hexagonal Au5 Y1 [P-62m, hexagonal] by DFT-PBEsol → elastic constant C44 19.51 GPa, Drude plasma energy (mean over directions) 5.591 eV, Drude plasma energy (in the basal plane) 4.962 eV, Drude plasma energy (along c) 6.673 eV, resistivity times mean free path, ρλ (mean over directions) 12.43 10⁻¹⁶ Ω m², resistivity times mean free path, ρλ (in the basal plane) 14.14 10⁻¹⁶ Ω m²
MgLaSn2 [P4/mmm] by MACE-MPA-0 (machine-learned potential) → elastic constant C44 28.37 GPa, Poisson's ratio (Hill average) 0.266, longitudinal speed of sound in a polycrystal 3.638 km/s, transverse speed of sound in a polycrystal 2.055 km/s, elastic Debye temperature 227.3 K
rhombohedral Be1 Cd3 S2 Se2 [R3m, rhombohedral] by PET-OMAD-S (machine-learned potential) → elastic constant C44 16.45 GPa, Poisson's ratio (Hill average) 0.358, longitudinal speed of sound in a polycrystal 4.107 km/s, transverse speed of sound in a polycrystal 1.933 km/s, elastic Debye temperature 226.1 K
trigonal Ta4 W5 [P-3m1, trigonal] by PET-OMat-S (machine-learned potential) → elastic constant C44 84.10 GPa, Poisson's ratio (Hill average) 0.351, longitudinal speed of sound in a polycrystal 4.424 km/s, transverse speed of sound in a polycrystal 2.119 km/s, elastic Debye temperature 276.0 K
trigonal Hg1 Mn3 S2 Te2 [P3m1, trigonal] by PET-OMat-S (machine-learned potential) (remark: not the ground state) → elastic constant C44 10.27 GPa, Poisson's ratio (Hill average) 0.366, longitudinal speed of sound in a polycrystal 3.314 km/s, transverse speed of sound in a polycrystal 1.525 km/s, elastic Debye temperature 168.9 K
Lu2ZrN3 [P-3m1] by PET-OMAD-S (machine-learned potential) → elastic constant C44 162.1 GPa, Poisson's ratio (Hill average) 0.210, longitudinal speed of sound in a polycrystal 6.230 km/s, transverse speed of sound in a polycrystal 3.776 km/s, elastic Debye temperature 538.0 K
tetragonal Au1 Cu2 Zn1 [I-4m2, tetragonal] by MACE-MPA-0 (machine-learned potential) → elastic constant C44 54.48 GPa, Poisson's ratio (Hill average) 0.366, longitudinal speed of sound in a polycrystal 3.903 km/s, transverse speed of sound in a polycrystal 1.792 km/s, elastic Debye temperature 249.2 K
LaCuAl [P-62m] by SevenNet-0 (machine-learned potential) → elastic constant C44 20.20 GPa, Poisson's ratio (Hill average) 0.379, longitudinal speed of sound in a polycrystal 3.831 km/s, transverse speed of sound in a polycrystal 1.692 km/s, elastic Debye temperature 204.6 K
tetragonal Be1 Cd1 Sb4 Sn2 [I-42m, tetragonal] by MACE-MPA-0 (machine-learned potential) → elastic constant C44 21.53 GPa, highest zone-centre vibration of the computed cell 454.0 cm⁻¹, Poisson's ratio (Hill average) 0.351, longitudinal speed of sound in a polycrystal 3.514 km/s, transverse speed of sound in a polycrystal 1.683 km/s, elastic Debye temperature 178.0 K
cubic Nb1 Re2 V1 [Fm-3m, cubic] by hybrid DFT (HSE06) → elastic constant C44 129.5 GPa, Poisson's ratio (Hill average) 0.279, longitudinal speed of sound in a polycrystal 5.925 km/s, transverse speed of sound in a polycrystal 3.280 km/s, elastic Debye temperature 442.4 K
rhombohedral Al1 B1 Ga2 N4 [R3m, rhombohedral] by PET-OMAD-S (machine-learned potential) → elastic constant C44 97.22 GPa, Poisson's ratio (Hill average) 0.317, Vickers hardness (empirical estimate) 13.24 GPa, longitudinal speed of sound in a polycrystal 8.136 km/s, transverse speed of sound in a polycrystal 4.208 km/s, elastic Debye temperature 655.9 K
rhombohedral Eu1 Se1 Sn1 Te1 [R-3m, rhombohedral] by PET-OMat-S (machine-learned potential) → elastic constant C44 32.73 GPa, Poisson's ratio (Hill average) 0.283, longitudinal speed of sound in a polycrystal 3.286 km/s, transverse speed of sound in a polycrystal 1.809 km/s, elastic Debye temperature 189.8 K
rhombohedral Cl6 Ra1 Sn1 [R-3, rhombohedral] by PET-MAD-S 1.6 (machine-learned potential) → elastic constant C44 12.49 GPa, highest zone-centre vibration of the computed cell 288.5 cm⁻¹, Poisson's ratio (Hill average) 0.272, longitudinal speed of sound in a polycrystal 2.859 km/s, transverse speed of sound in a polycrystal 1.601 km/s, elastic Debye temperature 175.3 K
rhombohedral Mg1 P2 Zr1 [R-3m, rhombohedral] by PET-OMAD-S (machine-learned potential) → elastic constant C44 47.22 GPa, Poisson's ratio (Hill average) 0.284, longitudinal speed of sound in a polycrystal 6.019 km/s, transverse speed of sound in a polycrystal 3.308 km/s, elastic Debye temperature 414.6 K
rhombohedral Bi1 Cd2 O6 Sb1 [R-3, rhombohedral] by SevenNet-0 (machine-learned potential) → elastic constant C44 52.71 GPa, Poisson's ratio (Hill average) 0.314, longitudinal speed of sound in a polycrystal 5.104 km/s, transverse speed of sound in a polycrystal 2.658 km/s, elastic Debye temperature 364.9 K
KCO3 [R-3c] by SevenNet-0 (machine-learned potential) → elastic constant C44 7.71 GPa, Poisson's ratio (Hill average) 0.344, longitudinal speed of sound in a polycrystal 3.824 km/s, transverse speed of sound in a polycrystal 1.867 km/s, elastic Debye temperature 237.1 K
SrRu2Ga3 [P6/mmm] by PET-MAD-S 1.6 (machine-learned potential) → elastic constant C44 73.09 GPa, Poisson's ratio (Hill average) 0.271, longitudinal speed of sound in a polycrystal 4.976 km/s, transverse speed of sound in a polycrystal 2.791 km/s, elastic Debye temperature 351.5 K
BaLaPt2Zn2 [P-3m1] by BLYP → elastic constant C44 21.41 GPa, Poisson's ratio (Hill average) 0.372, longitudinal speed of sound in a polycrystal 3.118 km/s, transverse speed of sound in a polycrystal 1.408 km/s, elastic Debye temperature 159.4 K
Sr2ZrTiN4 [P4mm] by SevenNet-l3i5 (machine-learned potential) → elastic constant C44 44.88 GPa, Poisson's ratio (Hill average) 0.348
tetragonal Au4 V1 [I4/mmm, tetragonal] by MACE-MPA-0 (machine-learned potential) → elastic constant C44 32.14 GPa, Poisson's ratio (Hill average) 0.394, longitudinal speed of sound in a polycrystal 3.250 km/s, transverse speed of sound in a polycrystal 1.361 km/s, elastic Debye temperature 177.7 K
HgInAsSe [R3m] by DFT (r2SCAN) → elastic constant C44 18.70 GPa, Poisson's ratio (Hill average) 0.324, longitudinal speed of sound in a polycrystal 3.483 km/s, transverse speed of sound in a polycrystal 1.778 km/s, elastic Debye temperature 192.9 K
Ba2Zn2GeSn [P-6m2] by MACE-MPA-0 (machine-learned potential) → elastic constant C44 22.93 GPa, Poisson's ratio (Hill average) 0.261, longitudinal speed of sound in a polycrystal 3.541 km/s, transverse speed of sound in a polycrystal 2.013 km/s, elastic Debye temperature 213.7 K
rhombohedral Hg2 Mg1 Se4 Zn1 [R3m, rhombohedral] by PET-OMAD-S (machine-learned potential) → elastic constant C44 13.36 GPa, Poisson's ratio (Hill average) 0.363, longitudinal speed of sound in a polycrystal 3.362 km/s, transverse speed of sound in a polycrystal 1.560 km/s, elastic Debye temperature 175.6 K
cubic Ga1 Sc3 [Pm-3m, cubic] by hybrid DFT (HSE06) → elastic constant C44 41.26 GPa, Poisson's ratio (Hill average) 0.284, longitudinal speed of sound in a polycrystal 5.304 km/s, transverse speed of sound in a polycrystal 2.915 km/s, elastic Debye temperature 348.3 K
BaAuSn [P-6m2] by SevenNet-0 (machine-learned potential) → elastic constant C44 12.72 GPa, Poisson's ratio (Hill average) 0.357, longitudinal speed of sound in a polycrystal 2.793 km/s, transverse speed of sound in a polycrystal 1.316 km/s, elastic Debye temperature 138.0 K
SnGeSb2Te5 [R3m] by rVV10 → elastic constant C44 10.79 GPa, Poisson's ratio (Hill average) 0.312
AgCuZn2 [P4/mmm] by PET-OMAD-S (machine-learned potential) → elastic constant C44 74.08 GPa, Poisson's ratio (Hill average) 0.377
CaAg2Ge [R-3m] by PET-OMAD-S (machine-learned potential) → elastic constant C44 21.73 GPa, Poisson's ratio (Hill average) 0.298, longitudinal speed of sound in a polycrystal 3.436 km/s, transverse speed of sound in a polycrystal 1.842 km/s, elastic Debye temperature 223.4 K
tetragonal Ba1 Sr1 Zn1 [P4/mmm, tetragonal] by PET-MAD-S 1.6 (machine-learned potential) → elastic constant C44 10.42 GPa, Poisson's ratio (Hill average) 0.223, longitudinal speed of sound in a polycrystal 2.758 km/s, transverse speed of sound in a polycrystal 1.646 km/s, elastic Debye temperature 158.2 K
rhombohedral Ga3 In1 Sb5 Ti1 [R3m, rhombohedral] by PET-OMat-S (machine-learned potential) → elastic constant C44 10.99 GPa, Poisson's ratio (Hill average) 0.341, longitudinal speed of sound in a polycrystal 3.444 km/s, transverse speed of sound in a polycrystal 1.693 km/s, elastic Debye temperature 178.7 K
rhombohedral ordered In0.2Ga0.8As [R3m, rhombohedral] by GFN1-xTB (tight binding) → elastic constant C44 22.22 GPa, Poisson's ratio (Hill average) 0.305, Vickers hardness (empirical estimate) 3.936 GPa, longitudinal speed of sound in a polycrystal 4.202 km/s, transverse speed of sound in a polycrystal 2.226 km/s, elastic Debye temperature 255.9 K
tetragonal Pt1 Ta1 [P4/mmm, tetragonal] by PET-OMAD-S (machine-learned potential) → elastic constant C44 146.9 GPa, Poisson's ratio (Hill average) 0.281, longitudinal speed of sound in a polycrystal 4.490 km/s, transverse speed of sound in a polycrystal 2.477 km/s, elastic Debye temperature 327.1 K